DFT results

hcp Cu, (0001)-plane biaxial strain: +0.8% / MEAM (force field) / strain energy: 1.294 meV per atom / mean in-plane stress σ_∥ (positive = tensile): 2.138 GPa
Cs3RbPt2Cl12 (P-4m2), +4.5% shear strain between [001] and [100] / PET-MAD-S 1.6 (machine-learned potential) / strain energy: 1.702 meV per atom / σ_shear: 0.392 GPa
Ga4Se3S (P3m1), (0001)-plane biaxial strain: -2.4% / SevenNet-l3i5+D3(BJ) (machine-learned potential) / strain energy: 10.92 meV per atom / mean in-plane stress σ_∥ (positive = tensile): -3.189 GPa
RuNiAl2 (P4/mmm), +2% biaxial strain in the (110) plane, other dimensions held / PET-MAD-S 1.6 (machine-learned potential) / strain energy: 12.96 meV per atom / mean in-plane stress σ_∥ (positive = tensile): 7.872 GPa
rock-salt TiN (Fm-3m), +1% uniaxial strain along [001] / DFT (PBE) (remark: doubtful: it includes the strain energy of another functional's geometry) / strain energy: -1.636 meV per atom
In4PAs3 (R3m), +4.5% biaxial strain in the (0001) plane, other dimensions held / LAK / strain energy: 42.93 meV per atom / mean in-plane stress σ_∥ (positive = tensile): 4.944 GPa
Ga2NP (P3m1), +1.5% biaxial strain in the (0001) plane / SevenNet-l3i5 (machine-learned potential) / strain energy: 3.698 meV per atom / mean in-plane stress σ_∥ (positive = tensile): 2.460 GPa
MoReS3Se, sheet, +0.75% uniaxial strain along a shortest lattice vector / PET-OMat-S (machine-learned potential) / strain energy: 0.483 meV per atom / uniaxial stress as force per unit width (positive for tension): 0.688 N/m
GeSiO4 (P6_3), (0001)-plane biaxial strain: -1% / CHGNet 0.3.0+D3(BJ) (machine-learned potential) / strain energy: 0.681 meV per atom / mean in-plane stress σ_∥ (positive = tensile): -0.688 GPa
SnSi5Ge6 (P3m1), (0001)-plane biaxial strain: -3% / GFN1-xTB (tight binding) / strain energy: 21.03 meV per atom / mean in-plane stress σ_∥ (positive = tensile): -4.807 GPa
Mg2GeSiO6 (R3), (0001)-plane biaxial strain: +1% / DFT (PBEsol) / strain energy: 2.785 meV per atom / mean in-plane stress σ_∥ (positive = tensile): 4.791 GPa
Cu5Zn (P-3m1), -2.4% biaxial strain in the (11-20) plane / MACE-MPA-0 (machine-learned potential) / strain energy: 9.718 meV per atom / mean in-plane stress σ_∥ (positive = tensile): -5.276 GPa